* Cs<sub>16</sub>Ag<sub>7</sub>In<sub>8</sub>GaCl<sub>48</sub> (Fm-3m, no. 225): HSEsol density 4.08 g/cm³, energy above competing phases 20 meV/atom
* Ti3Ru6AlGe2 (Immm): DFT (r2SCAN) density 9.25 g/cm³, energy above competing phases -20 meV/atom, cohesive energy 6.07 eV/atom, states at Fermi level 0.42 per eV per atom
* Y2Nb3N (P4/nmm): DFT (r2SCAN) density 6.82 g/cm³, energy above competing phases 81 meV/atom, cohesive energy 5.96 eV/atom, states at Fermi level 0.95 per eV per atom
* Nb<sub>6</sub>HgAl (P4/nmm, no. 129): DFT (r2SCAN) density 8.93 g/cm³, cohesive energy 5.40 eV/atom, states at Fermi level 0.732 per eV per atom